First-principles data

gas-phase dissociation HfCp(OH)3⁺ → HfCp(OH)2⁺ + OH; ωB97M-V//ωB97X-D3(BJ) (remark: not checked against measurements); dissociation energy at 0 K: 2.93 eV
gas-phase dissociative ionization e⁻ + ZrCp2 → ZrCp⁺ + Cp + 2 e⁻; ωB97M-V//ωB97X-D3(BJ) (remark: not checked against measurements); thermodynamic threshold (T = 0 K): 10.27 eV
gaseous IrF5, the monomer of Ir4F20, from the crystal with space group P21/c, 2 formula units per primitive cell, hypothetical packing copied from the Rh analogue; rev-vdW-DF2; permanent electric dipole moment (μ): 1.01 D; lowest harmonic vibrational wavenumber: 54 1/cm
pair of neutral Ni and Se atoms in vacuum, lowest-energy state found, separate α and β spatial orbitals; scalar-relativistic PBE0 (remark: unlike r2SCAN's); net number of unpaired electrons at 0.5 Å: 2
SiOC(CH3)(CHC(CH3)(O)) adsorbed on Mo(111); rev-vdW-DF2 (remark: this method missed its lab check); formation energy (gas-phase reference states: CH4, H2O, SiH4, H2): 1.11 eV
Al-terminated CsCl-type RuAl(100) with one adsorbed Cl atom per cell, 142 Å² surface cell; r²SCAN + Boltzmann transport (remark: this method missed its lab check on pure metals; a wider cell would probably scatter more); diffuse scattering fraction 1 - p (0 for specular scattering): 0.022; resistivity size-effect coefficient per surface, Δρ × t, thick-film limit: 0.18 μΩ cm nm; diffuse scattering cross-section per defect, σ_diff: 1.1 Å²; resistivity-thickness product increment from surface defects, per unit areal density (1 nm⁻²), referenced to the clean surface: 0.10 μΩ cm nm
ZnO (P63mc) with F on 2.08% of the O sites (8.8×10²⁰ cm⁻³), periodic array of neutral dopants, at the undoped r2SCAN lattice, no spin-orbit coupling; LAK on r²SCAN geometries (remark: the same calculation in HSE06 missed its lab check); optical effective mass along the c axis (undoped host, rigid bands, same electron concentration): 0.427 m0; free-carrier optical mass for light polarized perpendicular to c (rigid-band host, equal electron concentration): 0.443 m0
gas-phase dissociative ionization e⁻ + Ir(hfac)(CO)2 → Ir(CO)2 + hfac⁺ (rearranged) + 2 e⁻, hfac: hexafluoroacetylacetonato; r²SCAN-D4//ωB97X-D3(BJ) (remark: not checked against measurements); thermodynamic threshold (T = 0 K): 14.93 eV
gaseous Co(SiCl3)⁺, quartet, rearranged, cation of: (trichlorosilyl)cobalt; r²SCAN-D4//ωB97X-D3(BJ) (remark: the doublet is spin-contaminated, so the true gap may differ much; a ground state's spin is unsure); relative electronic energy of the doublet state (quartet = 0): 0.08 eV
Zr3Al (space group Pm-3m), C at an interstitial site (C_{i}); PBEsol + defect scattering theory (remark: not checked against measurements); residual resistivity increase per at.% of defects, dilute limit: 31.2 μΩ cm per at.%
vapor-phase abstraction reaction of Ti(CH3)Cl3 with hydrogen atoms producing Ti(CH3)Cl2 and HCl; PBE0-D3(BJ)//ωB97X-D3(BJ) (remark: the same calculation in ωB97M-V missed its lab check on activation energies; a far lower saddle may exist); ΔH‡(298 K) relative to separated reactants on the doublet surface: 2.8 kJ/mol
amorphous SiO2 with one OH group per six Si atoms (Si36O75H6 model), one N2 molecule, lowest-energy site in one cell, centered 3.17 Å from the nearest atom of the pristine glass, shortest contact N–O 3.05 Å; rev-vdW-DF2 on r²SCAN+rVV10 geometries (remark: not checked against measurements; the glass is a bond-switching model); E(host + dissolved gas) − E(host) − E(free gas): -0.27 eV
Bi2Se3/α-In2Se3 heterostructure (monolayer on polar monolayer), 1×1 Bi2Se3 on the tetrahedral side of a 1×1 polar layer strained to match, P toward Bi2Se3; rev-vdW-DF2 (remark: not checked against measurements); lowest conduction-band energy of Bi2Se3 referred to the vacuum on the polar-layer side of the heterostructure: -6.356 eV
HfZrO4 (space group Pc), interstitial O (O_{i}), polar orthorhombic phase, Hf and Zr in alternate (001) planes, charge -1, spin 1/2, about C1 symmetry, nucleus: O with 2 Hf at 2.06 to 2.15 Å and 1 Zr at 2.09 Å, 2.51 Å from the atom with the most spin; DD-PBE0 on HSE06 geometries (remark: this charge is never the stable one); Fermi contact hyperfine coupling a_iso of ¹⁷O: -4.89 MHz; ¹⁷O anisotropic hfi parameter (A∥ − a)/2: -4.66 MHz; quadrupolar coupling constant χ of oxygen-17: 1.84 MHz; spin-up minus spin-down electron count in the atom's Voronoi cell: 0.025 electrons
Cu2O(100) with 5.6 bridging OH per nm² (a model of copper's native oxide), reaction Ru(EtCp)2 → C14H17Ru* + H* (by C-H scission, and then H2O leaves to the gas; Ru(EtCp)2 = bis(ethylcyclopentadienyl)ruthenium) at a full inhibitor layer of bis(dimethylamino)dimethylsilane (bound by SiMe2(NMe2)2 + H* → SiC4H12N* + C2H7N; 1.4 per nm²), less one molecule per cell,, 1.43 nm² cell, gas at 10 Pa; transition-state theory on HSE06-D3(BJ)//r²SCAN+rVV10 (remark: not checked against measurements; with estimated vibrations); log10(r_net / s⁻¹) per site at 150 °C, competing reactions neglected: -6.0; log10(r_net / s⁻¹) per site at 250 °C, competing reactions neglected: -3.7; log10(r_net / s⁻¹) per site at 350 °C, competing reactions neglected: -3.2
bare Ta(110) substrate, ordered monolayer of the thiol C6H6S (R-SH → RS* + ½ H2, R = phenyl); BEEF-vdW on rev-vdW-DF2 geometries (remark: this kind of calculation missed its lab check; at one density or more, a packing with broken molecules is lower, so the layer may not last); packing density with the lowest energy per molecule among 3.72, 4.35 and 5.21: 4.35 molecules/nm²
the gas-phase reaction Mo(NtBu)2H2 → Mo(NtBu)2H + H; PBE0-D3(BJ) (remark: not checked against measurements); DH_298 (bond dissociation enthalpy): 292.6 kJ/mol; entropy change of the reaction at 298 K and 1 bar: 124 J/(mol K)
gas-phase reaction of WCl6 with HN(CH3)2 to form W(N(CH3)2)Cl5 by proton transfer and HCl elimination; r²SCAN-D4//ωB97X-D3(BJ) (remark: the same calculation in ωB97M-V missed its lab check on activation energies); Δ‡H at 298 K (singlet PES, referenced to separated reactants): 65.8 kJ/mol
amorphous gallium-zinc oxide (5:1 Ga:Zn), O atom (bonded to 2 Ga and 1 Zn; 3.93 Å from the defect) at an O vacancy (charge +2; the missing O was bonded to 3 Ga and 1 Zn; nearest metals Ga at 2.1 Å, Ga at 2.3 Å, Ga at 2.8 Å, Zn at 2.9 Å and Ga at 3.1 Å); r²SCAN (remark: not checked against measurements; a learned potential made the glass; includes a lasting rearrangement of the glass; without the cell's charged background, about 0.2 eV higher per unit of positive charge; with the core hole its sign may differ); initial-state oxygen 1s core-electron binding energy minus its mean value in the film without defects: -0.11 eV; initial-state chemical shift of the O 1s XPS binding energy from the same atom's defect-free value: 0.11 eV
the reaction CH3NC* → CH3* + CN* on Mo/N-terminated β-Mo2N(001); harmonic transition-state theory on RPBE//rev-vdW-DF2; log10 kf(200 °C) in s⁻¹: -1.6; log10 kf(300 °C) in s⁻¹: 1.0; log10 kf(400 °C) in s⁻¹: 2.8; log10 of the backward rate constant in site⁻¹ s⁻¹ at 300 °C and unit coverages: -1.0
surface reaction CO(a) → C(a) + O(a) on the Ru(10-15) facet; harmonic transition-state theory on optB88-vdW//rev-vdW-DF2 (remark: the same calculation in rev-vdW-DF2 missed its lab check on barriers); log10 kf(200 °C) in s⁻¹: 3.4; log10 kf(300 °C) in s⁻¹: 5.0; log10 kf(400 °C) in s⁻¹: 6.2; log10 of the backward rate constant in site⁻¹ s⁻¹ at 300 °C and unit coverages: 2.3; log₁₀ of the surface reaction probability per collision from the gas phase at 300 °C: 0.0
(101) surface of α-cristobalite SiO2 with a single-silanol density of 4.9 nm⁻², C atom (in a molecule with no bond to the surface; bonded to O and Co; one of 2 alike) of intact adsorbed CoCp(CO)2, at a coverage of 0.61/nm²; r²SCAN ΔSCF on r²SCAN+rVV10 geometries (remark: its lab check passed, but had no case like this); C 1s BE (vs. E_vac of the adsorbate-free surface, one-point calibration to experiment): 293.20 eV
a regular O atom near the interface of amorphous HfO2 on amorphous InGaZnO4, 0.8 Å into the amorphous HfO2 from interface 1, total charge +1, reaction: O-H → H on another O, sought towards the channel's middle; r²SCAN (remark: one path at one site in one model; the products have a lower arrangement; only H's modes are counted; not checked against measurements); ΔZPE of the forward barrier for H: -0.133 eV; ZPE(TS) − ZPE(initial state), D isotope: -0.094 eV; ΔZPE of the reverse barrier with hydrogen: -0.144 eV; ZPE correction to the reverse activation energy (D): -0.102 eV; ZPE correction to ΔE_rxn with ordinary hydrogen (protium): 0.012 eV; zero-point energy contribution to ΔE of reaction, with deuterium: 0.008 eV
InGaZnO4 (amorphous, low density, 5.53 g/cm³), O atom (neighbours Ga at 1.85 Å (which has 3 O), Zn at 1.94 Å (4 O), In at 2.12 Å (6 O); 2.89 Å from the defect) at an O vacancy (charge 0; the missing O was bonded to 1 In, 1 Ga and 1 Zn; nearest metals Ga at 1.6 Å, In at 1.8 Å, Zn at 1.9 Å, Zn at 3.1 Å and Zn at 3.1 Å), 1 eV smearing, energy calibration from the experimental ZnO peak position; r²SCAN with a full core hole (remark: such values missed their lab check; a learned potential made the glass; includes a lasting rearrangement of the glass); leading-edge position of the O K-edge XAS at σ_abs = 0.25 Mb: 531.57 eV; spectral centroid Ec of the oxygen K-edge absorption in the range 528 to 548 eV: 538.63 eV; oxygen K-edge absorption peak energy (1st of 4 peaks): 533.3 eV; O K-edge absorption peak energy (2nd of 4 peaks): 536.3 eV; photon energy at the 3rd of 4 O K-edge absorption maxima: 540.3 eV; location of the 4th of 4 maxima in the O K-edge absorption cross-section: 544.5 eV